Simulation summary

We ran r2SCAN+rVV10 on amorphous Zn54In30Si10Ga6 oxide (remark: a learned potential made the glass) and found that its density is 5.608 g/cm³, its Young's modulus is 95.9 GPa, its mean coordination of the cations is 4.62, its mean bond length is 2.013 Å and its formation energy is -1.83 eV/atom. We ran hybrid DFT (HSE06) on silicon lanthanum aluminum oxide glass (Si0.42La0.36Al0.22O1.71) (remark: a learned potential made the glass) and found that its computed gap with tail states is 5.69 eV. We ran r2SCAN with HSE06's shift on Ge3PSe6 glass (remark: a learned potential made the glass) and found that its refractive index at 1550 nm is 2.592. When amorphous Zn53Sn47 oxide is calculated with DFT (r2SCAN) (remark: a learned potential made the glass), the static dielectric constant is 14.1.